Calculated properties

## Sn(SO4)F2 (P21/c)
r2SCAN+rVV10 results
density-of-states mass of the electrons: 0.55 mₑ
density-of-states mass of the holes: 6.58 mₑ
electrons' least distance to the next band, among the states near their edge: 1.03 eV
electron mass in the lightest direction: 0.53 mₑ
electron mass in the heaviest direction: 0.60 mₑ
distance from the electrons' edge to the other spin's: 0.00 eV

## pyrochlore Bi2Ru2O7
PBEsol results
net moment: 0.00 μB per atom

## KSc2PaS4 (R-3m), (0001)-oriented surface
r²SCAN results
work function: 2.10 eV

## Mo2GeN (P-6m2)
r²SCAN results
volume: 12.7 Å³ per atom

## Mg2IrGa (P6_3/mmc)
r²SCAN results
energy of formation: -0.51 eV per atom

## Cd2RuCl6 (R-3)
G₀W₀@r2SCAN (with r2SCAN's spin-orbit coupling added) results
calculated least direct gap by G0W0 with spin-orbit coupling: 3.27 eV
calculated excess of the least direct gap over the band gap by G0W0 with spin-orbit coupling: 0.13 eV

## GdLuGaAlO6 (P21)
HSE06 results
remark: without LO-TO splitting
top optical phonon: 712 cm⁻¹

## LiBr (F-43m)
r2SCAN+rVV10 results
net moment: 0.00 μB per atom